Simulation summary

When the Ar interstitial (Ar_i) in gallium nitride is calculated with DFT-HSE06, the closest argon–gallium distance, charge state +2 is 2.31 angstrom, the closest argon–nitrogen distance, charge state +1 is 2.12 angstrom and the closest argon–gallium distance, charge state 0 is 2.14 angstrom.